DFT results

interstitial H in amorphous In-Ga-Zn oxide (In:Ga:Zn = 2:2:1), 168-atom sample no. 5 by HSE06 hybrid DFT (remark: a learned potential made the glass; not checked against measurements; the RPA puts such levels lower in energy) -> transition level below conduction band (+1/-1, between each charge's most stable site, counting only the hydride at -1) -0.87 eV
•Si≡Si3 defect near the HfO2/Si(001) interface, 0.7 Å into the Si from interface 2, the lower (001) face of Si against HfO2, total charge 0, reaction: Si• + H2O → Si-OH + H by r²SCAN+rVV10 (remark: one path at one site in one model; the released atom ends up bonded, not free; an end point may not be fully relaxed; more than one step, with one saddle converged; not checked against measurements) -> energy of the transition state relative to the neutral dangling bond alone and H2O in the gas -0.69 eV